Cs<sub>2</sub>NbBr<sub>6</sub> in Fm-3m by r²SCAN+rVV10 => electric field gradient V<sub>zz</sub> at the Br site 16.47 10²¹ V/m², EFG asymmetry parameter η at Br 0.36, NQR transition frequency ν(⁷⁹Br) 62.8 MHz, ⁷⁹Br nuclear quadrupole coupling constant 123.0 MHz
Se<sub>3</sub>Br<sub>2</sub> in C2 by r²SCAN+rVV10 => electric field gradient V<sub>zz</sub> at the Br site 73.39 10²¹ V/m², EFG asymmetry parameter η at Br 0.22, NQR transition frequency ν(⁷⁹Br) 276.0 MHz, ⁷⁹Br nuclear quadrupole coupling constant 547.8 MHz
KAgBr<sub>4</sub> in I4/mcm by r²SCAN+rVV10 => electric field gradient V<sub>zz</sub> at the Br site 56.63 10²¹ V/m², EFG asymmetry parameter η at Br 0.17, NQR transition frequency ν(⁷⁹Br) 212.4 MHz, ⁷⁹Br nuclear quadrupole coupling constant 422.7 MHz
PdBr<sub>4</sub>Cl<sub>2</sub> in Immm by r²SCAN+rVV10 => electric field gradient V<sub>zz</sub> at the Br site 105.88 10²¹ V/m², EFG asymmetry parameter η at Br 0.01, NQR transition frequency ν(⁷⁹Br) 395.15 MHz, ⁷⁹Br nuclear quadrupole coupling constant 790.3 MHz
Tl2PtBr4 in I4/m by DFT (r2SCAN) => electric field gradient V<sub>zz</sub> at the Br site 47.02 10²¹ V/m², EFG asymmetry parameter η at Br 0.34, NQR transition frequency ν(⁷⁹Br) 178.8 MHz, ⁷⁹Br nuclear quadrupole coupling constant 351.0 MHz
GaTeBr<sub>3</sub>Cl<sub>4</sub> in P3, element: Br by r²SCAN+D4 with spin-orbit coupling => electric field gradient V<sub>zz</sub> at the Br site 64.76 10²¹ V/m², EFG asymmetry parameter η at Br 0.05, ⁷⁹Br nuclear quadrupole coupling constant 483.4 MHz, NQR transition frequency ν(⁷⁹Br) 241.8 MHz
Bi<sub>2</sub>BrF<sub>7</sub> in Cm by r²SCAN+rVV10 => electric field gradient V<sub>zz</sub> at the Br site 148.87 10²¹ V/m², EFG asymmetry parameter η at Br 0.01, NQR transition frequency ν(⁷⁹Br) 555.6 MHz, ⁷⁹Br nuclear quadrupole coupling constant 1111.3 MHz
CuSe<sub>2</sub>Br in P2<sub>1</sub>/c by r²SCAN+rVV10 => electric field gradient V<sub>zz</sub> at the Br site -14.06 10²¹ V/m², EFG asymmetry parameter η at Br 0.79, NQR transition frequency ν(⁷⁹Br) 57.6 MHz, ⁷⁹Br nuclear quadrupole coupling constant 104.9 MHz
KBrO3 in R3m by r²SCAN+rVV10 => electric field gradient V<sub>zz</sub> at the Br site -46.52 10²¹ V/m², EFG asymmetry parameter η at Br 0.00, NQR transition frequency ν(⁷⁹Br) 173.6 MHz, ⁷⁹Br nuclear quadrupole coupling constant 347.2 MHz
GeBrF<sub>5</sub> in C2/c by r²SCAN+rVV10 => electric field gradient V<sub>zz</sub> at the Br site 175.10 10²¹ V/m², EFG asymmetry parameter η at Br 0.02, NQR transition frequency ν(⁷⁹Br) 653.53 MHz, ⁷⁹Br nuclear quadrupole coupling constant 1306.98 MHz
gold(III) bromide in P2<sub>1</sub>/c by r²SCAN+rVV10 => electric field gradient V<sub>zz</sub> at the Br site 69.79 10²¹ V/m², EFG asymmetry parameter η at Br 0.07, NQR transition frequency ν(⁷⁹Br) 260.7 MHz, ⁷⁹Br nuclear quadrupole coupling constant 520.9 MHz
Ag2PtBr6 in R-3 by r²SCAN+rVV10 => electric field gradient V<sub>zz</sub> at the Br site 50.06 10²¹ V/m², EFG asymmetry parameter η at Br 0.24, NQR transition frequency ν(⁷⁹Br) 188.7 MHz, ⁷⁹Br nuclear quadrupole coupling constant 373.7 MHz
vacancy-ordered double perovskite potassium hexabromopalladate(IV) by DFT (r2SCAN) => electric field gradient V<sub>zz</sub> at the Br site 54.81 10²¹ V/m², EFG asymmetry parameter η at Br 0.00, NQR transition frequency ν(⁷⁹Br) 204.6 MHz, ⁷⁹Br nuclear quadrupole coupling constant 409.1 MHz
KAuBr4 in I4/mcm by r²SCAN+rVV10 => electric field gradient V<sub>zz</sub> at the Br site 60.68 10²¹ V/m², EFG asymmetry parameter η at Br 0.18, NQR transition frequency ν(⁷⁹Br) 227.7 MHz, ⁷⁹Br nuclear quadrupole coupling constant 452.9 MHz